DFT results

Compound  Symmetry  Functional  Remark  Mixing energy relative to Na2PtH4 and Li2PtH4 in the I4/mmm structure [meV per atom]
NaLiPtH4  I-4m2  PW91  doubtful: it includes the strain energy of another functional's geometry  22.82